Compound	Space group	System	Functional	Remark	Result
ordered Si0.5Ge0.5	P-4m2	under biaxial strain of +1% in the (100) plane	B3LYP	-	threshold energy for strong absorption (10 per micrometer) 3.141 eV; reflectance at 589 nm 32.43 %; RI at 589 nm 3.645; k (589 nm) 0.025; RI at 193 nm 1.816; k (193 nm) 3.321
CaLaCu2Pb2	P-3m1	-	HISS	-	theoretical bandgap energy 0.0 eV
Ti4CdSb	P-6m2	-	SevenNet-l3i5 (machine-learned potential)	without LO-TO splitting	highest optical phonon frequency at Γ 270 cm⁻¹
Hf5Mn4Fe	P4/mmm	-	r²SCAN	-	DOS near EF (about ±0.2 eV) 1.278 states/eV per atom; spin polarization near the Fermi level -51.02 %; largest on-site spin moment 3.442 Bohr magnetons
NbSn3SSe7	P3m1	-	HSE06+D3(BJ)	-	cell volume per atom 23 Å^3/atom
Ca2Fe2Pb2C	C2/m	-4.5% biaxial strain in the (001) plane	PET-OMAD-S (machine-learned potential)	-	E_strained − E_unstrained 13.47 meV atom⁻¹; average of the two in-plane principal stresses (tension taken as positive) -2.242 GPa
Hf4Fe4Au2Rh2AlIn3	Fmm2	-	PET-OMat-S (machine-learned potential)	-	modulus of rigidity (Hill average) 51.63 GPa; VRH Young's modulus 138.1 GPa; Poisson's ratio (Voigt–Reuss–Hill average) 0.338; aggregate compressional wave velocity VP 4.186 km s⁻¹; aggregate shear-wave velocity VS 2.073 km s⁻¹; Debye temperature ΘD from the average sound velocity 272.2 K
LaCoGe2	Cmcm	-	PBEsol	-	DOS near EF (about ±0.2 eV) 0.587 states/eV per atom
Zn2OCl2	Fddd	+1% uniaxial strain along [001]	HSE06	-	effective mass of electrons 0.32 m_e
IrAsTe	Pca21	-	optB88-vdW	-	effective mass of electrons 0.88 m_e
AlIn3Ge4O14	R-3m	-	PBEsol	-	effective mass of electrons 0.21 m_e
Mo4VN4	I4/m	-	HSE12s	-	theoretical bandgap energy 0.0 eV
ZrScGa4	P6/mmm	-	r2SCAN+SOC	-	cell volume per atom 17 Å^3/atom
Cs4MgCdSn2	C2/m	C2/m ordered phase, 100% dissimilar pairs	TM	-	theoretical bandgap energy 0.3 eV
SnTe2	Pa-3	under biaxial strain of +1.5% in the (111) plane	PET-OMat-S (machine-learned potential)	-	E_strained − E_unstrained 1.515 meV atom⁻¹; average of the two in-plane principal stresses (tension taken as positive) 0.422 GPa
C6F8O4	P-1	P = 4.5 GPa	HSE06+D3(BJ)	without LO-TO splitting	highest optical phonon frequency at Γ 1882 cm⁻¹
Ni3Al	Cmmm	-	PET-OMat-S (machine-learned potential)	-	cell volume per atom 11 Å^3/atom
PtSi2	C2/m	-	MS-B86bl	doubtful: it includes the strain energy of another functional's geometry	heat of formation -0.3 eV/atom
Mg2NiSe4	Imma	-	r²SCAN	-	cell volume per atom 22 Å^3/atom
Ba2IrPtIn4	Amm2	uniaxial strain ε = -1% along [010]	PET-OMat-S (machine-learned potential)	-	cell volume per atom 28 Å^3/atom
Zn3CdSn4As6Sb2	P1	-	r²SCAN	-	heat of formation -0.2 eV/atom
In2Al5P3Sb4	R3m	-	PET-OMat-S (machine-learned potential)	-	modulus of rigidity (Hill average) 27.52 GPa; VRH Young's modulus 70.27 GPa; elastic stiffness constant C11 90.63 GPa; elastic stiffness constant C12 33.23 GPa; elastic stiffness constant C13 29.34 GPa; elastic stiffness constant C33 108.0 GPa
COTe	R3m	uniaxial strain ε = +1% along [11-20]	SCAN0	-	theoretical lowest direct band-gap energy E_dir 5.017 eV
NaAg2AlF6	Fm-3m	-	PET-MAD-S 1.6 (machine-learned potential)	-	aggregate compressional wave velocity VP 4.524 km s⁻¹; aggregate shear-wave velocity VS 2.273 km s⁻¹; Debye temperature ΘD from the average sound velocity 329.0 K